Crystal & Symmetry & Case & Theory & Calculated energy band gap [eV] \\
\hline
Ba$_3$ZrTi$_2$O$_9$ & P4mm, No. 99 & -2% biaxial strain in the (001) plane & WC & 1.78 \\